First-principles data

- MgCo in Fd-3m, neutral Co vacancy (site 2 of 2), 24-atom cell: HSE12s density of states within about 0.4 eV of the Fermi level 0.340 states/eV per atom, spin polarisation near the Fermi level -16.31 %, net spin moment of the cell 21.28 μB, largest spin moment on one atom 2.382 μB